Calculated properties

compound	symmetry	system	theory	remark	result
cubic InP	No. 216	O<sub>i</sub>, 1 × 10²⁰ neutral defects per cubic centimeter	HSE06 (partly with r²SCAN force constants) + T-matrix and Boltzmann transport	the same calculation in r2SCAN missed its lab check; rough, as an atom is too loosely held to be harmonic	avg. phonon-defect scattering rate (ΔIFC only, f = 0.5 THz) 0.036 ns⁻¹; avg. phonon-defect scattering rate (ΔIFC only, f = 1 THz) 11 ns⁻¹; avg. phonon-defect scattering rate (ΔIFC only, f = 1.5 THz) 23 ns⁻¹; avg. phonon-defect scattering rate (ΔIFC only, f = 2 THz) 46 ns⁻¹; avg. phonon-defect scattering rate (ΔIFC only, f = 3 THz) 35 ns⁻¹
periclase (MgO)	-	H<sub>i</sub>, charge state -1, free-carrier scattering neglected, defect concentration 1 × 10²⁰ cm⁻³	HSE06 (partly with r²SCAN force constants) + T-matrix and Boltzmann transport	the same calculation in r2SCAN missed its lab check on dopants that give free carriers; the defect's scattering is probably a little low	avg. phonon-defect scattering rate (ΔIFC only, f = 2 THz) 8.1 ns⁻¹; avg. phonon-defect scattering rate (ΔIFC only, f = 3 THz) 49 ns⁻¹; avg. phonon-defect scattering rate (ΔIFC only, f = 4 THz) 140 ns⁻¹; avg. phonon-defect scattering rate (ΔIFC only, f = 6 THz) 300 ns⁻¹; avg. phonon-defect scattering rate (ΔIFC only, f = 8 THz) 140 ns⁻¹; avg. phonon-defect scattering rate (ΔIFC only, f = 12 THz) 150 ns⁻¹
alpha-Al2O3	R-3c	interstitial Cu, charge +1, no free-carrier scattering, 1e20 defects/cm³	r²SCAN + T-matrix and Boltzmann transport	this method missed its lab check on dopants that give free carriers; the defect's scattering is probably a little low; rough, as an atom is too loosely held to be harmonic	avg. phonon-defect scattering rate (ΔIFC only, f = 2 THz) 0.82 ns⁻¹; avg. phonon-defect scattering rate (ΔIFC only, f = 3 THz) 5.0 ns⁻¹; avg. phonon-defect scattering rate (ΔIFC only, f = 4 THz) 53 ns⁻¹; avg. phonon-defect scattering rate (ΔIFC only, f = 6 THz) 96 ns⁻¹; avg. phonon-defect scattering rate (ΔIFC only, f = 8 THz) 140 ns⁻¹; avg. phonon-defect scattering rate (ΔIFC only, f = 12 THz) 150 ns⁻¹
cubic BN	No. 216	O<sub>i</sub>, 1 × 10²⁰ neutral defects per cubic centimeter	r²SCAN + T-matrix and Boltzmann transport	this method missed its lab check	avg. phonon-defect scattering rate (ΔIFC only, f = 3 THz) 0.20 ns⁻¹; avg. phonon-defect scattering rate (ΔIFC only, f = 4 THz) 0.76 ns⁻¹; avg. phonon-defect scattering rate (ΔIFC only, f = 6 THz) 8.3 ns⁻¹; avg. phonon-defect scattering rate (ΔIFC only, f = 8 THz) 150 ns⁻¹; avg. phonon-defect scattering rate (ΔIFC only, f = 12 THz) 41 ns⁻¹; avg. phonon-defect scattering rate (ΔIFC only, f = 16 THz) 67 ns⁻¹
3C-SiC	No. 216	Li<sub>Si</sub>, charge state 0, 3 unpaired spins, defect concentration 1e20 cm⁻³	r²SCAN + T-matrix and Boltzmann transport	this method missed its lab check; leaves out scattering by the defect's spin or reorientation; the change in the bonds probably reaches beyond the atoms calculated	avg. phonon-defect scattering rate (ΔIFC only, f = 2 THz) 0.43 ns⁻¹; avg. phonon-defect scattering rate (ΔIFC only, f = 3 THz) 2.7 ns⁻¹; avg. phonon-defect scattering rate (ΔIFC only, f = 4 THz) 19 ns⁻¹; avg. phonon-defect scattering rate (ΔIFC only, f = 6 THz) 81 ns⁻¹; avg. phonon-defect scattering rate (ΔIFC only, f = 8 THz) 120 ns⁻¹; avg. phonon-defect scattering rate (ΔIFC only, f = 12 THz) 130 ns⁻¹
wurtzite AlN	No. 186	Ru<sub>Al</sub>, charge state +1, free-carrier scattering neglected, defect concentration 1 × 10²⁰ cm⁻³	HSE06 (partly with r²SCAN force constants) + T-matrix and Boltzmann transport	the same calculation in r2SCAN missed its lab check on dopants that give free carriers; the defect's scattering is probably a little low; from a small supercell, whose images affect the defect strongly	avg. phonon-defect scattering rate (ΔIFC only, f = 2 THz) 0.49 ns⁻¹; avg. phonon-defect scattering rate (ΔIFC only, f = 3 THz) 4.0 ns⁻¹; avg. phonon-defect scattering rate (ΔIFC only, f = 4 THz) 39 ns⁻¹; avg. phonon-defect scattering rate (ΔIFC only, f = 6 THz) 58 ns⁻¹; avg. phonon-defect scattering rate (ΔIFC only, f = 8 THz) 70 ns⁻¹; avg. phonon-defect scattering rate (ΔIFC only, f = 12 THz) 44 ns⁻¹
zincblende BP	-	C<sub>B</sub>, charge state +1, free-carrier scattering neglected, defect concentration 1 × 10²⁰ cm⁻³	r²SCAN + T-matrix and Boltzmann transport	this method missed its lab check on dopants that give free carriers	avg. phonon-defect scattering rate (ΔIFC only, f = 1.5 THz) 0.00098 ns⁻¹; avg. phonon-defect scattering rate (ΔIFC only, f = 2 THz) 0.0033 ns⁻¹; avg. phonon-defect scattering rate (ΔIFC only, f = 3 THz) 0.020 ns⁻¹; avg. phonon-defect scattering rate (ΔIFC only, f = 4 THz) 0.075 ns⁻¹; avg. phonon-defect scattering rate (ΔIFC only, f = 6 THz) 0.64 ns⁻¹; avg. phonon-defect scattering rate (ΔIFC only, f = 8 THz) 4.1 ns⁻¹
rhombohedral GaInZnO<sub>4</sub>	No. 160	Sb<sub>Ga</sub>, modeled as ordered, uncharged defects at 1E20/cm³	HSE06 (partly with r²SCAN force constants) + T-matrix and Boltzmann transport	the same calculation in r2SCAN missed its lab check; the real, disordered material conducts heat much less well	avg. phonon-defect scattering rate (ΔIFC only, f = 0.5 THz) 0.057 ns⁻¹; avg. phonon-defect scattering rate (ΔIFC only, f = 1 THz) 1.5 ns⁻¹; avg. phonon-defect scattering rate (ΔIFC only, f = 1.5 THz) 32 ns⁻¹; avg. phonon-defect scattering rate (ΔIFC only, f = 2 THz) 100 ns⁻¹; avg. phonon-defect scattering rate (ΔIFC only, f = 3 THz) 56 ns⁻¹; avg. phonon-defect scattering rate (ΔIFC only, f = 4 THz) 62 ns⁻¹
monoclinic Ga<sub>2</sub>O<sub>3</sub>	-	Sc<sub>Ga</sub>, octahedral Ga site, neutral charge state, defect concentration 1 × 10²⁰ cm⁻³	HSE06 (partly with r²SCAN force constants) + T-matrix and Boltzmann transport	the same calculation in r2SCAN missed its lab check	avg. phonon-defect scattering rate (ΔIFC only, f = 1.5 THz) 0.25 ns⁻¹; avg. phonon-defect scattering rate (ΔIFC only, f = 2 THz) 0.97 ns⁻¹; avg. phonon-defect scattering rate (ΔIFC only, f = 3 THz) 4.8 ns⁻¹; avg. phonon-defect scattering rate (ΔIFC only, f = 4 THz) 19 ns⁻¹; avg. phonon-defect scattering rate (ΔIFC only, f = 6 THz) 11 ns⁻¹
wurtzite ZnO	-	Sn<sub>Zn</sub>, charge state +2, free-carrier scattering neglected, defect concentration 1 × 10²⁰ cm⁻³	PBEsol (partly with r²SCAN force constants) + T-matrix and Boltzmann transport	the same calculation in r2SCAN missed its lab check on dopants that give free carriers; the defect's scattering is probably a little low; the change in the bonds probably reaches beyond the atoms calculated	avg. phonon-defect scattering rate (ΔIFC only, f = 1.5 THz) 2.7 ns⁻¹; avg. phonon-defect scattering rate (ΔIFC only, f = 2 THz) 12 ns⁻¹; avg. phonon-defect scattering rate (ΔIFC only, f = 3 THz) 38 ns⁻¹; avg. phonon-defect scattering rate (ΔIFC only, f = 4 THz) 30 ns⁻¹
α-BeO	-	As<sub>O</sub>, charge state -1, free-carrier scattering neglected, defect concentration 1 × 10²⁰ cm⁻³	HSE06 (partly with r²SCAN force constants) + T-matrix and Boltzmann transport	the same calculation in r2SCAN missed its lab check on dopants that give free carriers; the defect's scattering is probably a little low; the change in the bonds probably reaches beyond the atoms calculated	avg. phonon-defect scattering rate (ΔIFC only, f = 3 THz) 0.90 ns⁻¹; avg. phonon-defect scattering rate (ΔIFC only, f = 4 THz) 3.2 ns⁻¹; avg. phonon-defect scattering rate (ΔIFC only, f = 6 THz) 23 ns⁻¹; avg. phonon-defect scattering rate (ΔIFC only, f = 8 THz) 110 ns⁻¹; avg. phonon-defect scattering rate (ΔIFC only, f = 12 THz) 140 ns⁻¹; avg. phonon-defect scattering rate (ΔIFC only, f = 16 THz) 120 ns⁻¹
c-BAs	-	Hf<sub>B</sub>, charge state +1, off-center Hf, free-carrier scattering neglected, defect concentration 1×10²⁰ cm⁻³	PBEsol (partly with r²SCAN force constants) + T-matrix and Boltzmann transport	the same calculation in r2SCAN missed its lab check on dopants that give free carriers; from a small supercell, whose images affect the defect strongly	avg. phonon-defect scattering rate (ΔIFC only, f = 1.5 THz) 0.91 ns⁻¹; avg. phonon-defect scattering rate (ΔIFC only, f = 2 THz) 3.3 ns⁻¹; avg. phonon-defect scattering rate (ΔIFC only, f = 3 THz) 30 ns⁻¹; avg. phonon-defect scattering rate (ΔIFC only, f = 4 THz) 150 ns⁻¹; avg. phonon-defect scattering rate (ΔIFC only, f = 6 THz) 83 ns⁻¹; avg. phonon-defect scattering rate (ΔIFC only, f = 8 THz) 84 ns⁻¹
cubic C	No. 227	Ge<sub>C</sub>, 1 × 10²⁰ neutral defects per cubic centimeter	HSE06 (partly with r²SCAN force constants) + T-matrix and Boltzmann transport	the same calculation in r2SCAN missed its lab check	avg. phonon-defect scattering rate (ΔIFC only, f = 4 THz) 0.071 ns⁻¹; avg. phonon-defect scattering rate (ΔIFC only, f = 6 THz) 0.37 ns⁻¹; avg. phonon-defect scattering rate (ΔIFC only, f = 8 THz) 1.3 ns⁻¹; avg. phonon-defect scattering rate (ΔIFC only, f = 12 THz) 9.2 ns⁻¹; avg. phonon-defect scattering rate (ΔIFC only, f = 16 THz) 71 ns⁻¹; avg. phonon-defect scattering rate (ΔIFC only, f = 24 THz) 73 ns⁻¹
c-Si	-	Y<sub>Si</sub>, charge state +1, off-center Y, free-carrier scattering neglected, defect concentration 1×10²⁰ cm⁻³	HSE06 (partly with r²SCAN force constants) + T-matrix and Boltzmann transport	the same calculation in r2SCAN missed its lab check on dopants that give free carriers; rough, as its electronic state depends on the k-points	avg. phonon-defect scattering rate (ΔIFC only, f = 1 THz) 0.39 ns⁻¹; avg. phonon-defect scattering rate (ΔIFC only, f = 1.5 THz) 2.2 ns⁻¹; avg. phonon-defect scattering rate (ΔIFC only, f = 2 THz) 11 ns⁻¹; avg. phonon-defect scattering rate (ΔIFC only, f = 3 THz) 100 ns⁻¹; avg. phonon-defect scattering rate (ΔIFC only, f = 4 THz) 210 ns⁻¹; avg. phonon-defect scattering rate (ΔIFC only, f = 6 THz) 150 ns⁻¹
zinc-blende GaAs	F-43m	Pt on Ga's site, charge -1, no free-carrier scattering, 1e20 defects/cm³	r²SCAN + T-matrix and Boltzmann transport	this method missed its lab check on dopants that give free carriers; the defect's scattering is probably a little low; rough, as its electronic state depends on the k-points; sensitive to a small gap between the defect's levels	avg. phonon-defect scattering rate (ΔIFC only, f = 0.5 THz) 0.090 ns⁻¹; avg. phonon-defect scattering rate (ΔIFC only, f = 1 THz) 2.3 ns⁻¹; avg. phonon-defect scattering rate (ΔIFC only, f = 1.5 THz) 38 ns⁻¹; avg. phonon-defect scattering rate (ΔIFC only, f = 2 THz) 84 ns⁻¹; avg. phonon-defect scattering rate (ΔIFC only, f = 3 THz) 55 ns⁻¹; avg. phonon-defect scattering rate (ΔIFC only, f = 4 THz) 11 ns⁻¹
zincblende InAs	-	Cl<sub>As</sub>, charge state +2, free-carrier scattering neglected, defect concentration 1 × 10²⁰ cm⁻³	PBEsol (partly with r²SCAN force constants) + T-matrix and Boltzmann transport	the same calculation in r2SCAN missed its lab check on dopants that give free carriers; the defect's scattering is probably a little low; the host's gap nearly or wholly closes in this functional	avg. phonon-defect scattering rate (ΔIFC only, f = 0.5 THz) 0.35 ns⁻¹; avg. phonon-defect scattering rate (ΔIFC only, f = 1 THz) 16 ns⁻¹; avg. phonon-defect scattering rate (ΔIFC only, f = 1.5 THz) 55 ns⁻¹; avg. phonon-defect scattering rate (ΔIFC only, f = 2 THz) 64 ns⁻¹